Calculated properties

When the gas-phase reaction [MnI2]2 → 2 MnI2 is calculated with PBE0-D3(BJ) (remark: not checked against measurements; a ground state's spin is unsure), the heat of dissociation at 298 K is 145.3 kJ/mol and the ΔS of reaction at T = 298 K and p = 1 bar is 171 J/(mol K). When Ti on Si's site paired with one Si vacancy in Ti5Si3 in P63/mcm is calculated with RPBE (remark: not checked against measurements), the E_bind (positive means attraction) for Si vacancy and Ti on Si's site is 0.29 eV. We ran r²SCAN on a Ga atom (bonded to 4 O; 3.97 Å from the defect) at an O vacancy holding one H (charge +1; as H on metal; the missing O was bonded to 1 In and 2 Ga; nearest metals In at 1.9 Å, Ga at 2.4 Å, Ga at 2.7 Å, Zn at 3.2 Å and Zn at 3.3 Å) in In-Ga-Zn oxide (amorphous, 2:1:1 metal atomic ratio) (remark: not checked against measurements; a learned potential made the glass; without the cell's charged background, about 0.2 eV higher per unit of positive charge; with the core hole its sign may differ) and found that its initial-state chemical shift of the Ga 1s binding energy from its mean in the defect-free film is -0.84 eV and its Ga 1s BE shift (initial state only, same atom, defective minus pristine) is -0.49 eV. We ran PBEsol on wz-AlN with a cation-site In concentration of 33.3% ((0001) film, biaxial strain ε = -2%, one quasi-random cation arrangement in an Al32In16N48 cell) (remark: the same calculation in r2SCAN+rVV10 missed its lab check) and found that its basal-plane high-frequency permittivity ε∞,11, 3 ∥ c is 5.40 and its ε∞ parallel to c is 5.74. We ran HSE06 on a pair made of substitutional P on the Si site and substitutional N on the O site in alpha-quartz silicon(IV) oxide in P3221, #154 (charge -1, spin 1/2, about C1 symmetry, nucleus: Si with 4 O at 1.61 to 1.62 Å, 3.03 Å from the atom with the most spin) (remark: this charge is never the stable one; the isotropic part lacks core polarization) and found that its ²⁹Si HFC Axx (principal value of smallest magnitude) is -25.0 MHz, its ²⁹Si A-tensor principal component of second-largest magnitude is -25.1 MHz and its ²⁹Si A-tensor eigenvalue of greatest magnitude is -28.7 MHz. When a free-standing (011) film of 8 cation layers cut from polar orthorhombic (Pca21) HfO2 (polar axis c, with 5 H2O taken up on each face per 37 Å² cell) is calculated with PBEsol on r2SCAN+rVV10 geometries (remark: not checked against measurements; some molecules are loosely bound and turn easily; sensitive to the arrangement of H), the difference in vacuum energy level, positively poled face minus negatively poled face is -2.28 eV. We ran r²SCAN on an O atom (bonded to 3 In and 1 Zn; 2.92 Å from the defect) at an O vacancy holding one H (charge -1; as H on metal; the missing O was bonded to 1 In, 2 Ga and 1 Zn; nearest metals Ga at 1.8 Å, In at 2.0 Å, In at 2.2 Å, Zn at 2.5 Å and In at 3.2 Å) in In-Ga-Zn oxide (amorphous, 1:2:1 metal atomic ratio) (remark: not checked against measurements; a learned potential made the glass; the structure isn't a minimum in HSE06; metals trap two of the electrons, and in HSE06 such forms are almost never as stable as charge +1; without the cell's charged background, about 0.2 eV higher per unit of positive charge; with the core hole its sign may differ) and found that its initial-state chemical shift of the O 1s binding energy from its mean in the defect-free film is -0.72 eV and its O 1s BE shift (initial state only, same atom, defective minus pristine) is -0.38 eV. We ran HSE06 on substitutional Zn on the Sn site in romarchite (tin(II) oxide) (remark: this method missed its lab check) and found that its single stable charge state of the dopant is 0.00 e. We ran r2SCAN+rVV10//rev-vdW-DF2 on the reaction CH3C(CH)CHC(CH2)CH3* + O* → CH3C(CH)CHC(CH)CH3* + OH* on the Ru(10-15) surface (remark: not checked against measurements) and found that its energy of reaction with all species adsorbed separately is 0.04 eV. When the fourth transition state in the aqueous cleavage of the Si-N bond of Si(NH2)3-N(SiH3)2 (a cluster model of silicon nitride) by HF with HCl (3 further explicit waters, etchant at 1 mol/L, its parts already together, associative path; at this point: Si-F forms) is calculated with ωB97M-V/SMD//B3LYP-D4, the Si-N Wiberg bond order (bond to the leaving group) is 0.72, the IAO charge on the central Si atom is 1.74 e, the IAO charge q(N) of the leaving atom is -1.34 e and the Wiberg index for the partially formed Si-F bond is 0.10. When an In atom (neighbours O at 2.10, 2.19, 2.21 and 2.24 Å; nearest metal Zn at 3.06 Å; 2.08 Å from the defect) with the most spin in its sphere at an O vacancy (charge +1; the missing O was bonded to 2 In and 1 Ga; nearest metals In at 2.1 Å, Ga at 2.5 Å, In at 2.6 Å, Zn at 3.1 Å and In at 4.0 Å) in In-Ga-Zn oxide (amorphous, 1:1:2 metal atomic ratio) is calculated with LAK on r2SCAN geometries (remark: not checked against measurements; a learned potential made the glass; the isotropic part lacks core polarization; this form is never the stable one in HSE06), the isotropic part of the ¹¹⁵In hyperfine tensor is 4888 MHz, the smallest-magnitude eigenvalue of the In-115 hyperfine matrix is 4800 MHz, the ¹¹⁵In HFCC (intermediate-magnitude principal component) is 4816 MHz and the A_max(¹¹⁵In) (hyperfine principal value of largest magnitude) is 5047 MHz. We ran harmonic transition-state theory on r2SCAN+rVV10//rev-vdW-DF2 on the reaction SiH3Cl* → SiH3* + Cl* on Si-terminated ZrSi2(021) (axes c < a < b) (remark: the same calculation in rev-vdW-DF2 missed its lab check on barriers; DFT didn't follow the whole path) and found that its log10 of the rate constant of the forward reaction in s⁻¹ at 200 °C is 10.6, its log10 of the rate constant of the forward reaction in s⁻¹ at 300 °C is 10.8, its log10 of the rate constant of the forward reaction in s⁻¹ at 400 °C is 11.0, its base-10 logarithm of the per-site reverse rate constant in s⁻¹ at 300 °C and unit coverages is -3.6 and its log₁₀ of the surface reaction probability per collision from the gas phase at 300 °C is -1.0. We ran PBE0-D3(BJ)/SMD//B3LYP-D4 with no outer waters on the aqueous conversion of [Co(CH2N5)2(H2O)4] (octahedral, quartet, ligand bound by 2 ring N) to [Co(CH2N5)2(H2O)3] (trigonal bipyramidal, quartet, ligand bound by 2 ring N) (balanced by liquid water; ligand, in any protonation state: 5-aminotetrazolate) (remark: not checked against measurements) and found that its standard ΔG at 25 °C is 8.2 kJ/mol. When an H atom (neighbours Zn at 1.71 Å (which has 3 O), Zn at 2.00 Å (5 O); nearest O at 2.22 and 2.42 Å) with the most spin in its sphere at interstitial H (charge 0; as H on metal; nearest metals Zn at 1.7 Å, Zn at 2.0 Å, Ga at 2.7 Å, Zn at 2.9 Å and In at 3.2 Å) in am-InGaZnO4 is calculated with LAK on r2SCAN geometries (remark: a learned potential made the glass; this form is never the stable one in HSE06), the A_iso(¹H) is 881 MHz, the smallest-magnitude principal value of the ¹H hyperfine tensor is 877 MHz, the principal value of A(¹H) with the second-largest magnitude is 880 MHz and the ¹H HFCC (largest-magnitude principal component) is 885 MHz. We ran a collision-limit estimate on CCSD(T)//PBE0-D3(BJ) on the gas-phase reaction BMe2(hmds) → BMe2 + hmds (hmds: bis(trimethylsilyl)amido) (remark: not checked against measurements) and found that its common logarithm of an upper bound on the high-pressure-limit rate constant in s⁻¹ at 200 °C is -37.5, its common logarithm of an upper bound on the high-pressure-limit rate constant in s⁻¹ at 300 °C is -27.1 and its common logarithm of an upper bound on the high-pressure-limit rate constant in s⁻¹ at 400 °C is -19.9. We ran transition-state theory on r2SCAN+rVV10 on the reaction C6H13S* → C6H13* + S* at a full inhibitor layer of hexanethiol (bound by HexSH → C6H13S* + ½ H2; 6.1 per nm²) on bare Cu(111) surface (1.48 nm² periodic slab model) (remark: this method missed its lab check on layers' densities and losses) and found that its Arrhenius activation energy in the forward direction at 250 °C is 1.53 eV, its log10 of the forward Arrhenius prefactor in s⁻¹ at 250 °C is 13.0, its lg(k_forward/s⁻¹) at 250 °C is -1.7 and its log10 of the gross forward rate per site in s⁻¹ at 250 °C, not corrected for the reverse reaction is -1.7.